Q: What does DFT (r2SCAN) give for Ni$_{7}$Ti$_{3}$B$_{2}$ (R$\bar{3}$m, rhombohedral) (no spin)?
A: The formation energy is -0.38 eV per atom.

Q: What does DFT (r2SCAN) give for Cr3V2S6Cl2 (P-3m1)?
A: The formation energy is -1.16 eV per atom.

Task: estimate the DFT (r2SCAN) result for ZnPt$_{2}$Mo (P4/mmm, tetragonal) (no spin).
Answer: formation energy -0.45 eV per atom

Q: What does DFT (PBEsol) give for V$_{4}$Zr$_{3}$Ge$_{4}$ (I4/mmm, tetragonal)?
A: The formation energy is -0.64 eV per atom.

Task: estimate the DFT (PBE) result for Ir$_{2}$Ru$_{3}$Sc$_{8}$ (Pm$\bar{3}$m, cubic).
Answer: formation energy -0.56 eV per atom

Task: estimate the DFT (r2SCAN) result for Pt$_{2}$PbO$_{6}$ (C2/c, monoclinic).
Answer: formation energy -0.66 eV per atom

Task: estimate the DFT (r2SCAN) result for Fe$_{2}$YSi$_{2}$ (I4/mmm, tetragonal).
Answer: formation energy -0.58 eV per atom

Q: What does DFT (r2SCAN) give for CaSrF$_{4}$ (P4/nmm, tetragonal)?
A: The formation energy is -4.20 eV per atom.

Task: estimate the DFT (r2SCAN) result for Ta$_{2}$La$_{2}$Ca$_{3}$N$_{6}$ (I4/mmm, tetragonal).
Answer: formation energy -1.28 eV per atom

Q: What does DFT (r2SCAN) give for AlAgSiS$_{4}$ (Pc, monoclinic)?
A: The formation energy is -0.83 eV per atom.

Task: estimate the DFT (PBE) result for bismuth orthophosphate (P3$_{1}$21, trigonal).
Answer: formation energy -1.87 eV per atom
Experiment gives BiPO4 (monoclinic, P21/c) a formation enthalpy of -1173 kJ/mol.

Task: estimate the r2SCAN+rVV10 result for SnSi3S8 (P1).
Answer: formation energy -0.67 eV per atom